First-principles data

According to r²SCAN, trigonal GaSi$_5$ [No. 164] has an energy relative to competing phases of 20 meV/atom and a density of states at the Fermi level of 0.04 per eV per atom.